Simulation summary

RbRa2Ni2F9 in R3m by r2SCAN+U → vibrational free energy (50 K) 39 meV/atom, vibrational free energy (100 K) 36 meV/atom, vibrational free energy (200 K) 19 meV/atom, vibrational free energy (298 K) -7 meV/atom, vibrational free energy (600 K) -129 meV/atom, vibrational free energy (1000 K) -349 meV/atom
SnSi2As4 in P-42m by r2SCAN → vibrational free energy (50 K) 36 meV/atom, vibrational free energy (100 K) 33 meV/atom, vibrational free energy (200 K) 14 meV/atom, vibrational free energy (298 K) -14 meV/atom, vibrational free energy (600 K) -142 meV/atom, vibrational free energy (1000 K) -370 meV/atom
β-InSe in P63/mmc by r2SCAN+rVV10 → vibrational free energy (50 K) 23 meV/atom, vibrational free energy (100 K) 17 meV/atom, vibrational free energy (200 K) -9 meV/atom, vibrational free energy (298 K) -46 meV/atom, vibrational free energy (600 K) -204 meV/atom, vibrational free energy (1000 K) -473 meV/atom
RuNdBa2O6 in C2/m by r2SCAN → vibrational free energy (50 K) 51 meV/atom, vibrational free energy (100 K) 48 meV/atom, vibrational free energy (200 K) 34 meV/atom, vibrational free energy (298 K) 11 meV/atom, vibrational free energy (600 K) -99 meV/atom, vibrational free energy (1000 K) -301 meV/atom
NiGa2Se4 in P-3m1 by r2SCAN+rVV10 → vibrational free energy (50 K) 30 meV/atom, vibrational free energy (100 K) 26 meV/atom, vibrational free energy (200 K) 6 meV/atom, vibrational free energy (298 K) -25 meV/atom, vibrational free energy (600 K) -162 meV/atom, vibrational free energy (1000 K) -403 meV/atom
palladium pyrophosphate in C2/c by r2SCAN → vibrational free energy (50 K) 91 meV/atom, vibrational free energy (100 K) 89 meV/atom, vibrational free energy (200 K) 81 meV/atom, vibrational free energy (298 K) 67 meV/atom, vibrational free energy (600 K) -9 meV/atom, vibrational free energy (1000 K) -160 meV/atom
PbCsPO4 in Pnma by r2SCAN → vibrational free energy (50 K) 67 meV/atom, vibrational free energy (100 K) 63 meV/atom, vibrational free energy (200 K) 45 meV/atom, vibrational free energy (298 K) 19 meV/atom, vibrational free energy (600 K) -94 meV/atom, vibrational free energy (1000 K) -299 meV/atom
alumina in Pbcn by r2SCAN → vibrational free energy (50 K) 92 meV/atom, vibrational free energy (100 K) 92 meV/atom, vibrational free energy (200 K) 89 meV/atom, vibrational free energy (298 K) 81 meV/atom, vibrational free energy (600 K) 25 meV/atom, vibrational free energy (1000 K) -100 meV/atom
ErTaO4 in P2/c by r2SCAN → vibrational free energy (50 K) 68 meV/atom, vibrational free energy (100 K) 66 meV/atom, vibrational free energy (200 K) 56 meV/atom, vibrational free energy (298 K) 39 meV/atom, vibrational free energy (600 K) -49 meV/atom, vibrational free energy (1000 K) -220 meV/atom
zinc thiogallate in P-42m by r2SCAN → vibrational free energy (50 K) 42 meV/atom, vibrational free energy (100 K) 39 meV/atom, vibrational free energy (200 K) 24 meV/atom, vibrational free energy (298 K) 0.0 meV/atom, vibrational free energy (600 K) -115 meV/atom, vibrational free energy (1000 K) -327 meV/atom
AlZnON in Pca21 by r2SCAN → vibrational free energy (50 K) 79 meV/atom, vibrational free energy (100 K) 78 meV/atom, vibrational free energy (200 K) 72 meV/atom, vibrational free energy (298 K) 59 meV/atom, vibrational free energy (600 K) -14 meV/atom, vibrational free energy (1000 K) -165 meV/atom
WGdO4Cl in C2/m by r2SCAN → vibrational free energy (50 K) 60 meV/atom, vibrational free energy (100 K) 57 meV/atom, vibrational free energy (200 K) 42 meV/atom, vibrational free energy (298 K) 19 meV/atom, vibrational free energy (600 K) -89 meV/atom, vibrational free energy (1000 K) -288 meV/atom
Na3GdC3O9 in Ama2 by r2SCAN → vibrational free energy (50 K) 95 meV/atom, vibrational free energy (100 K) 94 meV/atom, vibrational free energy (200 K) 84 meV/atom, vibrational free energy (298 K) 67 meV/atom, vibrational free energy (600 K) -17 meV/atom, vibrational free energy (1000 K) -177 meV/atom
V2Ca3Si3O12 in P-1 by r2SCAN+U → vibrational free energy (50 K) 83 meV/atom, vibrational free energy (100 K) 82 meV/atom, vibrational free energy (200 K) 77 meV/atom, vibrational free energy (298 K) 65 meV/atom, vibrational free energy (600 K) -4 meV/atom, vibrational free energy (1000 K) -149 meV/atom
NdPS in Pnma by r2SCAN → vibrational free energy (50 K) 38 meV/atom, vibrational free energy (100 K) 36 meV/atom, vibrational free energy (200 K) 20 meV/atom, vibrational free energy (298 K) -5 meV/atom, vibrational free energy (600 K) -125 meV/atom, vibrational free energy (1000 K) -342 meV/atom
Mn4Y8Ba5O21 in I4/m by r2SCAN+U → vibrational free energy (50 K) 51 meV/atom, vibrational free energy (100 K) 49 meV/atom, vibrational free energy (200 K) 37 meV/atom, vibrational free energy (298 K) 16 meV/atom, vibrational free energy (600 K) -87 meV/atom, vibrational free energy (1000 K) -280 meV/atom
beta-bismuth tantalate by r2SCAN → vibrational free energy (50 K) 59 meV/atom, vibrational free energy (100 K) 57 meV/atom, vibrational free energy (200 K) 44 meV/atom, vibrational free energy (298 K) 24 meV/atom, vibrational free energy (600 K) -77 meV/atom, vibrational free energy (1000 K) -266 meV/atom
Sr2GeSe2S2 in P21/m by r2SCAN+rVV10 → vibrational free energy (50 K) 29 meV/atom, vibrational free energy (100 K) 23 meV/atom, vibrational free energy (200 K) 0.0 meV/atom, vibrational free energy (298 K) -33 meV/atom, vibrational free energy (600 K) -180 meV/atom, vibrational free energy (1000 K) -433 meV/atom
MoRu7 in P-6m2 by r2SCAN → vibrational free energy (50 K) 36 meV/atom, vibrational free energy (100 K) 34 meV/atom, vibrational free energy (200 K) 20 meV/atom, vibrational free energy (298 K) -4 meV/atom, vibrational free energy (600 K) -122 meV/atom, vibrational free energy (1000 K) -337 meV/atom
Y2Cr2O7 in I41/a by r2SCAN+U → vibrational free energy (50 K) 66 meV/atom, vibrational free energy (100 K) 65 meV/atom, vibrational free energy (200 K) 56 meV/atom, vibrational free energy (298 K) 40 meV/atom, vibrational free energy (600 K) -45 meV/atom, vibrational free energy (1000 K) -213 meV/atom
La3VO8H3 in P21/m by r2SCAN+U → vibrational free energy (50 K) 105 meV/atom, vibrational free energy (100 K) 104 meV/atom, vibrational free energy (200 K) 94 meV/atom, vibrational free energy (298 K) 78 meV/atom, vibrational free energy (600 K) -7 meV/atom, vibrational free energy (1000 K) -172 meV/atom
CaI2·2H2O in C2/m by r2SCAN+rVV10 → vibrational free energy (50 K) 151 meV/atom, vibrational free energy (100 K) 146 meV/atom, vibrational free energy (200 K) 129 meV/atom, vibrational free energy (298 K) 104 meV/atom, vibrational free energy (600 K) -4 meV/atom, vibrational free energy (1000 K) -194 meV/atom
AgPb4O4Cl in P4/n by r2SCAN+rVV10 → vibrational free energy (50 K) 36 meV/atom, vibrational free energy (100 K) 30 meV/atom, vibrational free energy (200 K) 7 meV/atom, vibrational free energy (298 K) -26 meV/atom, vibrational free energy (600 K) -168 meV/atom, vibrational free energy (1000 K) -414 meV/atom
Rb2Te5 in C2/m by r2SCAN+rVV10 → vibrational free energy (50 K) 12 meV/atom, vibrational free energy (100 K) 2 meV/atom, vibrational free energy (200 K) -35 meV/atom, vibrational free energy (298 K) -83 meV/atom, vibrational free energy (600 K) -277 meV/atom, vibrational free energy (1000 K) -594 meV/atom
SmBi2O4Br in P4/mmm by r2SCAN → vibrational free energy (50 K) 45 meV/atom, vibrational free energy (100 K) 42 meV/atom, vibrational free energy (200 K) 25 meV/atom, vibrational free energy (298 K) 0.0 meV/atom, vibrational free energy (600 K) -118 meV/atom, vibrational free energy (1000 K) -332 meV/atom
ferroelectric orthorhombic zirconia by r2SCAN → vibrational free energy (50 K) 69 meV/atom, vibrational free energy (100 K) 68 meV/atom, vibrational free energy (200 K) 61 meV/atom, vibrational free energy (298 K) 47 meV/atom, vibrational free energy (600 K) -31 meV/atom, vibrational free energy (1000 K) -191 meV/atom
TiGeO4 in I-4m2 by r2SCAN → vibrational free energy (50 K) 79 meV/atom, vibrational free energy (100 K) 78 meV/atom, vibrational free energy (200 K) 72 meV/atom, vibrational free energy (298 K) 60 meV/atom, vibrational free energy (600 K) -11 meV/atom, vibrational free energy (1000 K) -159 meV/atom
C7H7CoNO6 in C2/c by r2SCAN+rVV10 → vibrational free energy (50 K) 186 meV/atom, vibrational free energy (100 K) 185 meV/atom, vibrational free energy (200 K) 179 meV/atom, vibrational free energy (298 K) 170 meV/atom, vibrational free energy (600 K) 118 meV/atom, vibrational free energy (1000 K) 9 meV/atom
orthorhombic cesium dihydrogen arsenate by r2SCAN → vibrational free energy (50 K) 120 meV/atom, vibrational free energy (100 K) 117 meV/atom, vibrational free energy (200 K) 104 meV/atom, vibrational free energy (298 K) 85 meV/atom, vibrational free energy (600 K) -3 meV/atom, vibrational free energy (1000 K) -167 meV/atom
vanadium(II) bromide in P-3m1 by r2SCAN+U+rVV10 → vibrational free energy (50 K) 27 meV/atom, vibrational free energy (100 K) 22 meV/atom, vibrational free energy (200 K) 1 meV/atom, vibrational free energy (298 K) -32 meV/atom, vibrational free energy (600 K) -176 meV/atom, vibrational free energy (1000 K) -427 meV/atom
Cr4GeSe8 in F-43m by r2SCAN → vibrational free energy (50 K) 32 meV/atom, vibrational free energy (100 K) 28 meV/atom, vibrational free energy (200 K) 10 meV/atom, vibrational free energy (298 K) -19 meV/atom, vibrational free energy (600 K) -151 meV/atom, vibrational free energy (1000 K) -385 meV/atom
MgSb2Se4 in C2/m by r2SCAN+rVV10 → vibrational free energy (50 K) 24 meV/atom, vibrational free energy (100 K) 18 meV/atom, vibrational free energy (200 K) -7 meV/atom, vibrational free energy (298 K) -43 meV/atom, vibrational free energy (600 K) -198 meV/atom, vibrational free energy (1000 K) -463 meV/atom